DFT results

* wurtzite GaN (P63mc), interstitial Ti, charge +1, spin 3/2, about C3v symmetry, nucleus: Ga with 4 N at 1.95 to 1.96 Å, 3.8 Å from the atom with the most spin, mean of 3 alike: PBEsol on HSE06 geometries (remark: the ground state is unsure) nuclear quadrupole coupling constant (NQCC) of gallium-69 -2.98 MHz, spin density integrated over the atom's Voronoi cell 0.013 electrons
* beta-gallium sesquioxide, nearest-neighbor C$_{\mathrm{O}}$–N$_{\mathrm{O}}$ pair, charge 0, spin 1/2, on the O site with 3 Ga at a mean 1.87 Å and the O site with 3 Ga at a mean 1.87 Å, about Cs symmetry, nucleus: Ga with 3 O at 1.83 to 1.84 Å and 1 N at 1.97 Å, 2.75 Å from the atom with the most spin, mean of 2 alike: PBEsol on HSE06 geometries (remark: this charge is never the stable one) nuclear quadrupole coupling constant (NQCC) of gallium-69 -18.2 MHz, spin density integrated over the atom's Voronoi cell 0.026 electrons
* indium gallium zinc oxide (P2/m), nearest-neighbor v$_{\mathrm{Ga}}$–v$_{\mathrm{O}}$ pair, Ga and Zn ordered in rows, charge 0, spin 1/2, on the O site with 2 Ga and 2 Zn at a mean 1.99 Å, about C1 symmetry, nucleus: Ga with 5 O at 1.88 to 2.12 Å, 3.86 Å from the atom with the most spin: DD-PBE0 on HSE06 geometries nuclear quadrupole coupling constant (NQCC) of gallium-69 13.4 MHz, spin density integrated over the atom's Voronoi cell 0.001 electrons